Computed values

We ran r2SCAN+rVV10 on the reaction Si-O + H2 → Si-H + H-O of one molecule with one Si-O bond in non-crystalline SiO2 (one typical bond, r = 1.62 Å, θ(Si–O–Si) = 139°, nearest neighbors of attacked Si: 4 O, of leaving O: 2 Si) (remark: barely checked against measurements; a learned potential made the glass; probably about 0.2 eV too low, to judge by coupled cluster on molecules; the highest of 2 saddles) and found that its TS energy (relative to the isolated molecule and bare glass) is 2.72 eV and its Ea (from the molecule's lowest state next to the bond) is 2.77 eV.